Simulation summary

Within r²SCAN, wolframite-type magnesium tungsten oxide is found to have a CBM effective mass of 2.85 m₀. Experimentally, GaSe (phase not stated) has an electron mass of 0.5 m_e (in the basal plane, indirect-gap conduction band minimum). GaSe (gallium(II) selenide) in C2/m was studied in r2SCAN+rVV10, where its CBM effective mass equals 0.24 m₀. Cu4SI2 in P-3m1 was studied in r2SCAN+D4, where its CBM effective mass equals 0.15 m₀. SrNbO2N (strontium niobium oxynitride) in Ima2 was studied in r²SCAN, where its CBM effective mass equals 0.33 m₀.